First-principles data

- Ti4SiN3 (P63/mmc), (10-10) surface: learned potential, on a structure that it relaxed and DFT didn't MLIP adsorption energy of CO at the MLIP-relaxed geometry, without DFT relaxation -0.89 eV